Calculated properties

GGA-PBEsol run on NASICON-type RbSn2P3O12, +0.8% [0001] uniaxial strain finished: energy relative to the unstrained cell = 0.287 meV/atom, uniaxial stress, positive in tension = 0.993 GPa
MACE-MPA-0 (machine-learned potential) run on zincochromite (ZnCr2O4), (001) in-plane biaxial strain of +2.4%, no out-of-plane cell relaxation (remark: not the ground state) finished: energy relative to the unstrained cell = 13.21 meV/atom, mean in-plane stress, positive in tension = 7.759 GPa
GFN1-xTB (tight binding) run on wurtzite GaP, -1.6% [0001] uniaxial strain finished: energy relative to the unstrained cell = 2.472 meV/atom, uniaxial stress, positive in tension = -2.198 GPa
GGA-PBE run on ordered BaZr0.5Ti0.5O3 (space group P4/mmm), (001) biaxial strain, ε = +2% finished: energy relative to the unstrained cell = 10.39 meV/atom, mean in-plane stress, positive in tension = 5.790 GPa
GGA-PBEsol run on ordered Cd0.25Hg0.25Zn0.5Te (space group R3m), (0001) biaxial strain, ε = +0.75% finished: energy relative to the unstrained cell = 0.786 meV/atom, mean in-plane stress, positive in tension = 0.603 GPa
PET-OMAD-S (machine-learned potential) run on Sn6SSe2Te3 (space group C2/m), (001) biaxial strain, ε = +2% finished: energy relative to the unstrained cell = 3.655 meV/atom, mean in-plane stress, positive in tension = 1.009 GPa
PET-MAD-S 1.6 (machine-learned potential) run on SnGeC2 (space group Cm), +1% biaxial strain in the (001) plane, other dimensions held finished: energy relative to the unstrained cell = 3.583 meV/atom, mean in-plane stress, positive in tension = 4.007 GPa
r²SCAN run on CoPdSi4 (space group R-3m), -1% [0001] uniaxial strain finished: energy relative to the unstrained cell = 0.503 meV/atom, uniaxial stress, positive in tension = -1.149 GPa
PET-OMAD-S (machine-learned potential) run on A15 Cr3Ge, uniaxial [110] strain of -3%, laterally clamped finished: energy relative to the unstrained cell = 14.28 meV/atom, uniaxial stress, positive in tension = -13.69 GPa
CHGNet 0.3.0 (machine-learned potential) run on orthorhombic perovskite CaRuO3, +1.6% [100] uniaxial strain finished: energy relative to the unstrained cell = 0.996 meV/atom, uniaxial stress, positive in tension = 1.758 GPa
MACE-MPA-0 (machine-learned potential) run on Zn2PbSn (space group Pm), (001) biaxial strain, ε = +2% (remark: doubtful) finished: energy relative to the unstrained cell = 2.245 meV/atom, mean in-plane stress, positive in tension = 0.736 GPa
GGA-PBE run on cubic ZnTe, (001) biaxial strain, ε = +2% finished: energy relative to the unstrained cell = 4.095 meV/atom, mean in-plane stress, positive in tension = 1.137 GPa